Computed values

When HfAuCu4 (space group F-43m, No. 216) is calculated with HSE06, the formation energy per atom is -0.3 eV atom⁻¹.

We ran PBEsol on LaY3GePTe2 (space group Pm, No. 6) and found that its formation energy per atom is -1.5 eV atom⁻¹.

We ran SevenNet-l3i5 (machine-learned potential) on HfV2SiC4 (space group P3m1) (remark: doubtful: it relaxed to a cell whose proportions differ from the given one's by over 8%) and found that its formation energy per atom is 0.0 eV atom⁻¹.

When InAl4P3As2 (space group R3m, No. 160) is calculated with r²SCAN+D3(BJ) (remark: doubtful: it includes the strain energy of another functional's geometry), the formation energy per atom is -0.6 eV atom⁻¹.

We ran PBEsol+D3(BJ) on CaMg2AsP (space group P-3m1, No. 164) (superlattice period 2 + 2) (remark: doubtful: it includes the strain energy of another functional's geometry) and found that its formation energy per atom is -1.0 eV atom⁻¹.

When Sr4SSe3 (space group Pmmm) is calculated with r2SCAN, the formation energy per atom is -2.4 eV atom⁻¹.

When W2TiMoS8 (space group P3m1, No. 156) is calculated with rVV10, the formation energy per atom is -1.0 eV atom⁻¹.

When Be4Te3O (space group P-43m, No. 215) is calculated with r2SCAN, the formation energy per atom is -0.7 eV atom⁻¹.

When LiNiP (space group P4/nmm, No. 129) is calculated with WC (remark: doubtful: it includes the strain energy of another functional's geometry), the formation energy per atom is -0.6 eV atom⁻¹.

We ran LDA on MgCdZn2Te4 (space group I-42m, No. 121) (remark: doubtful: it includes the strain energy of another functional's geometry) and found that its formation energy per atom is -0.5 eV atom⁻¹.

When Si2Ge3C (space group Imm2, No. 44) is calculated with r2SCAN, the formation energy per atom is 0.3 eV atom⁻¹.

When CdLa2PbO6 (space group R3, No. 146) is calculated with MACE-MPA-0 (machine-learned potential), the formation energy per atom is -2.3 eV atom⁻¹.